Calculated properties

Compound  Space group  System  Theory  Remark  Substitution energy [eV]
Ag₆SiSO₈  I4₁/amd  Cu on the Ag site (5-fold site), 1 in 12  MACE-MPA-0 (machine-learned potential)  -  -0.19
GaAl₅  P-3m1  In on the Ga site, 1 in 4  PBEsol+D3(BJ)  doubtful: it includes the strain energy of another functional's geometry  0.53
BaZrO₃  I4/mcm  Sr on the Ba site, 1 in 8  r2SCAN  -  0.24
Pd9Ni2Te  P4/mmm  Mn substituting for Pd (site 2 of 4), 1 in 18  r2SCAN+rVV10  doubtful: it includes the strain energy of another functional's geometry  -1.52
Hf₆PtSn  Pm-3  Au on the Pt site, 1 in 4  r2SCAN  -  0.91
NbCo₂Al₃  P4/mmm  Zn on the Al site (8-fold site), 1 in 12  LDA  doubtful: it includes the strain energy of another functional's geometry  1.05
TiS  P-6m2  Mn substituting for Ti, 1 in 18  r2SCAN  -  2.04
hP12-WB₂  -  Te on the B site (site 2 of 3), 1 in 32  HSE06  -  10.87
SrSnO₃  Cmcm  Pb on the Sn site, 1 in 6  r2SCAN+rVV10  doubtful: it includes the strain energy of another functional's geometry  2.67
tetragonal InTe  I4/mcm  Sn on the In site (4-fold site), 1 in 16  r2SCAN+rVV10  doubtful: it includes the strain energy of another functional's geometry  1.03
Sr₄Mg₃  Cmmm  In on the Mg site, 1 in 12  PBEsol  doubtful  -0.70
Mo₅RuPtAl  Pmm2  Ag on the Pt site, 1 in 4  SCAN+rVV10  doubtful: it includes the strain energy of another functional's geometry  2.51